r²SCAN on HSE06 geometries gives B on Si's site next to interstitial Fe in diamond cubic Si (Fd-3m) (charge 0, spin 3/2, about C3v symmetry, nucleus: Si with 4 Si at 2.36 to 2.47 Å and 1 Fe at 2.41 Å, 2.41 Å from the atom with the most spin, mean of 3 alike) a net unpaired spin inside the atomic Voronoi polyhedron of 0.077 electrons.